Computed values

Formula; Case; Method; Remark; Result
Ru substituting for Al at the coincidence interface of RuAl(110) with N-terminated TiN(111); most stable site, one antisite atom per 1.64 nm², matched at 13:21 surface cells, rotated by 11.3°, TiN strained by 1.7% and -1.2%; r²SCAN; an idealized interface, with no sites tried inside the TiN; "minimum Ru-Ru interatomic distance measured from the antisite atom 2.56 Å; d_min(Ru-Al) at the antisite atom 2.89 Å; Bader partial charge of the Ru antisite defect atom 0.05 e; Ru antisite Hirshfeld magnetic moment 1.40 μ_B; Voronoi cell volume of the Ru antisite atom 13.5 Å³"
CuAl2-type NiZr2; geometry optimized at the r²SCAN level; PBEsol + Boltzmann transport with a constant relaxation time; "the same calculation in r2SCAN missed its lab check on Hall coefficients for a constant mean free path; the mean Hall coefficient's sign depends on the scattering that is assumed"; "normal Hall coefficient at 295 K (low field along a, negative for n-type conduction) 0.685 ×10⁻¹⁰ m³/C; normal Hall coefficient at 295 K in a weak magnetic field parallel to c (negative for n-type conduction) -2.44 ×10⁻¹⁰ m³/C; ordinary ⟨RH⟩ (295 K, B → 0, orientation average) -0.358 ×10⁻¹⁰ m³/C"
wet-etch reaction in which aqueous F⁻ breaks the Si-Si bond of silicon modeled as a Si(OH)3-SiH2OH cluster; 3 extra explicit H2O, [etchant] = 1 M, associative pathway; ωB97M-V/SMD//B3LYP-D4; "this method missed its lab check; a lower path may exist"; "contribution of the gas-phase electronic energy to Δ‡G at T = 25 °C -136.6 kJ/mol; implicit solvation contribution to the free energy barrier at 25 °C 110.5 kJ/mol; zero-point vibrational energy (ZPVE) contribution to the Gibbs energy of activation at 25 °C 17.6 kJ/mol; thermal enthalpy component of the free energy barrier at 25 °C -6.9 kJ/mol; -TΔS term in the Gibbs free energy barrier at 25 °C 70.6 kJ/mol"
fluorinated monoclinic ZrO2(-111), with 18.0 F per nm²; etch step *ZrF5 + HF(g) → *ZrF5-F + H (on 1 O) (HF splitting its H-F bond), simulation cell of 1.33 nm²; r²SCAN+rVV10; the surface is metastable, as it has a lower form; "E_HOMO (slab, before reaction, vs. vacuum) -9.63 eV; E_LUMO − E_vac of the slab before reaction -4.92 eV; Δμz per cell (TS − initial surface, z pointing out of the surface) -0.15 e Å"
gaseous InCl3(NH3); -; PBE0-D3(BJ); -; "molecular dipole moment 5.83 D; energy of the highest-lying occupied molecular orbital -8.74 eV; theoretical ΔE_HOMO-LUMO 6.93 eV; zero-point vibrational correction 109.9 kJ/mol; S°_298 397 J/(mol K); calculated harmonic wavenumber of the strongest IR absorption band 1205 cm^-1"
α-cristobalite SiO2(101) (4.9 single silanols per nm²) with adsorbed C2H2; 0.61 intact molecules per nm²; RPBE-D3//r²SCAN+rVV10; "the same calculation in r2SCAN+rVV10 missed its lab check; at best metastable, as a reacted form is lower in r2SCAN+rVV10"; adsorption energy E_ads (negative = exothermic) -0.30 eV
second intermediate in the aqueous cleavage of the Si-N bond of Si(NHSiH3)3-NH2 (a cluster model of silicon nitride) by water (helped by acetic acid); "3 further explicit waters, etchant at 1 mol/L, associative path; at this point: adduct"; ωB97M-V/SMD//B3LYP-D4; -; "Wiberg bond index of the Si–N bond to the leaving group 0.35; intrinsic atomic orbital partial charge on the central silicon atom 1.72 e; partial charge on the leaving nitrogen from intrinsic atomic orbital analysis -0.77 e; WBI of the newly formed Si–O bond 0.68"
TiN(111), with a full layer of O in the places of the next N, after adsorbing 19.4 F per nm²; reaction 1/2 F2(g) → F(surface), surface area of 0.93 nm² per cell; RPBE//r²SCAN+rVV10; "not checked against measurements; a rebuilt layer, which a real surface needn't reach"; "integral reaction energy at this coverage, averaged from zero coverage -3.23 eV; incremental reaction energy, averaged from 12.9 per nm² up to this coverage -3.18 eV"
a-Si2N2O with NH2, OH and NH surface densities of 1.7, 3.4 and 3.4 nm⁻²; "band of the bend of NH bonded to two Si (mixed with the antisymmetric Si-N stretch of NH bonded to two Si; 4 modes per cell), in-plane cell area of 1.2 nm²"; r²SCAN+rVV10; "such values missed their lab check in r2SCAN+rVV10; one small patch, and a learned potential made the glass"; "harmonic freq. (intensity-weighted avg.) 1155 cm^-1; vibrational wavenumber in the harmonic approximation with hydrogen exchanged for deuterium 1023 cm^-1"
wurtzite AlN; carbon-hydrogen pair (C_N–H_i), charge -1, spin 1/2, about Cs symmetry, nucleus: Al with 3 N at 1.90 to 1.91 Å and 1 C at 1.91 Å, 2.31 Å from the atom with the most spin, mean of 2 alike; DD-PBE0 on HSE06 geometries; this charge is never the stable one; "²⁷Al nuclear quadrupole coupling constant (NQCC) -8.06 MHz; spin density integrated over the atom's Voronoi cell 0.009 electrons"
Mo on S's site in free-standing monolayer 2H-WS2; -; r²SCAN+rVV10; not checked against measurements; E_form (neutral, ref. bcc Mo and α-S) 5.56 eV
pair of neutral Y and Cs atoms in vacuum; vs. Ecm, classical scattering on the repulsive part of V(r), lowest state found; scalar-relativistic Hartree-Fock; not checked against measurements; "σm at 100 eV 6.27 Å²; σm at 300 eV 3.73 Å²; σm at 1000 eV 1.94 Å²; σm at 3000 eV 1.03 Å²"
gas-phase dissociative ionization e⁻ + Co(MeCp)(CO) → Co(CO)⁺ + MeCp + 2 e⁻; -; r²SCAN-D4//ωB97X-D3(BJ); not checked against measurements; 0 K thermochemical threshold energy 11.07 eV
clean monoclinic WO3(001); ordered monolayer of the phosphonic acid C12H11O3P (R-PO(OH)2 → RPO3H* + H*, R = biphenyl-4-yl, H* on a surface anion), grafting density 3.69 molecules/nm², 2 per simulation cell; rev-vdW-DF2; "this kind of calculation missed its lab check; such tilts were far too large; protons moved, so the layer isn't quite the equation's product"; mean polar angle of the tail axes w.r.t. the surface normal 29 deg
GaN (wurtzite), Mg content 25% and Nb content 12.5% of cation sites; zero stress, one Ga30Mg12Nb6N48 special quasirandom structure (SQS); HSE; not checked against measurements; electromechanical coupling coefficient k_t² 4.6 %
gaseous RhCp(CO)(PF3); name: carbonyl(cyclopentadienyl)(trifluorophosphine)rhodium; ωB97M-V//ωB97X-D3(BJ); not checked against measurements; "VIE 7.78 eV; adiabatic ionisation potential (AIP) 7.34 eV; adiabatic electron affinity EA_ad 0.71 eV; vertical photodetachment energy of the anion 1.60 eV"